Q: What does HISS give for interstitial-type O defect near the boundary of non-crystalline HfO2 on non-crystalline InGaZn4O7 (amorphous HfO2 layer, 0.1 Å away from interface 2, bonded to 1 oxygen when the charge is +2, and to 2 hafnium and 1 indium when it is -2) (remark: one site in one model; the same calculation in HSE06 missed its lab check)?
A: The Fermi level above the amorphous InGaZn4O7 VBM at which charge states +2 and +1 have equal formation energy is 1.27 eV and the Fermi level above the amorphous InGaZn4O7 VBM at which charge states +1 and 0 have equal formation energy is 2.03 eV.

Task: estimate the HSE06 hybrid DFT result for substitutional Sn on an Zn site near the amorphous Al2O3/amorphous InGaZn4O7 interface (interface 2, depth 1.4 Å into a-InGaZn4O7, 4 oxygen neighbors) (remark: one site in one model; one charge is only metastable; the glass itself may hold the carrier; includes a wider rearrangement of the stack; not converged with the cell's size; this method missed its lab check).
Answer: Fermi level above the amorphous InGaZn4O7 VBM at which charge states +2 and +1 have equal formation energy 2.69 eV, (+2/+1) charge transition level below the CBM of amorphous InGaZn4O7 -0.21 eV, Fermi level above the amorphous Al2O3 VBM at which charge states +2 and +1 have equal formation energy 2.83 eV and (+2/+1) charge transition level below the CBM of amorphous Al2O3 2.61 eV